{"formula": "ZnCN₂(110)/cubic CdS(110)", "xc": "r²SCAN+rVV10", "W_sep [J m⁻²]": 0.689, "shortest interatomic distance across the interface [Å]": 2.34, "interface dipole (ID) [eV]": 0.342}